Task: estimate the DFT-r2SCAN result for Nb5ZnSn3 (space group P63/mcm).
Answer: average atomic basin volume of niobium from Bader analysis 16.6 Å^3, average atomic basin volume of zinc from Bader analysis 15.6 Å^3 and average atomic basin volume of tin from Bader analysis 22.7 Å^3

Task: estimate the r²SCAN+rVV10 result for ScAgCl4 (space group C2/m).
Answer: average atomic basin volume of silver from Bader analysis 20.5 Å^3, average atomic basin volume of scandium from Bader analysis 9.7 Å^3 and average atomic basin volume of chlorine from Bader analysis 28.8 Å^3

Q: What does r²SCAN+rVV10 give for K3As2Br6Cl3 (space group P-3m1)?
A: The average atomic basin volume of potassium from Bader analysis is 23.7 Å^3, the average atomic basin volume of arsenic from Bader analysis is 15.0 Å^3, the average atomic basin volume of bromine from Bader analysis is 37.5 Å^3 and the average atomic basin volume of chlorine from Bader analysis is 30.8 Å^3.

Task: estimate the DFT-r2SCAN result for GaInZnSeS3 (space group P1).
Answer: average atomic basin volume of zinc from Bader analysis 13.8 Å^3, average atomic basin volume of indium from Bader analysis 19.2 Å^3, average atomic basin volume of gallium from Bader analysis 13.0 Å^3, average atomic basin volume of selenium from Bader analysis 32.0 Å^3 and average atomic basin volume of sulfur from Bader analysis 29.1 Å^3

Task: estimate the DFT-r2SCAN result for Ir9Ta2Ti (space group P4/mmm).
Answer: average atomic basin volume of titanium from Bader analysis 8.4 Å^3, average atomic basin volume of tantalum from Bader analysis 11.0 Å^3 and average atomic basin volume of iridium from Bader analysis 16.1 Å^3

Q: What does DFT-r2SCAN give for SnAg3 (space group Pm-3m)?
A: The average atomic basin volume of silver from Bader analysis is 18.3 Å^3 and the average atomic basin volume of tin from Bader analysis is 20.7 Å^3.

Task: estimate the DFT-r2SCAN result for LaCu9Zn2 (space group I41/amd).
Answer: average atomic basin volume of lanthanum from Bader analysis 20.7 Å^3, average atomic basin volume of copper from Bader analysis 13.5 Å^3 and average atomic basin volume of zinc from Bader analysis 12.7 Å^3

Q: What does DFT-r2SCAN give for Ag6ZnAl2 (space group C2/c)?
A: The average atomic basin volume of silver from Bader analysis is 18.8 Å^3, the average atomic basin volume of zinc from Bader analysis is 13.5 Å^3 and the average atomic basin volume of aluminum from Bader analysis is 10.9 Å^3.